| crystal | symmetry | functional | result |
|---|---|---|---|
| WNdBa2O6 | C2/m | r²SCAN+U | electron effective mass at 2° from the normal to the bc plane 0.54 mₑ; me* (2° from [001]) 1.1 mₑ; me* along b 1.1 mₑ |
| RuNaF5 | C2/c | r2SCAN | magnetic moment 0.00 μ_B/atom |
| Pd5GeSi | P4/mmm | r2SCAN | real relative permittivity (n² − k²) at 633 nm -11; imaginary part of the dielectric function at 633 nm 24 |
| sodium hexafluorostannate (Na2SnF6) | P42/mnm | r²SCAN shifted to the HSE06 gap | no(589 nm) 1.38; index of refraction for c-polarized light (589 nm) 1.39 |